formula; system; method; remark; minimum Hf–O bond length [angstrom]; largest bond length d(Hf–O) [angstrom]; surface–adsorbate Hf–N bond length [angstrom]
clean (-111) face of HfO2 in the monoclinic phase; "surface Hf atom (bonded to 6 O, and to N of the adsorbate; 0.8 Å below the adsorbate-free surface's top heavy atom) beside intact adsorbed SiMe2(NMe2)2, adsorption density 0.76 nm⁻²"; r2SCAN+rVV10; at best metastable, as a reacted form is lower; 1.99; 2.28; 2.56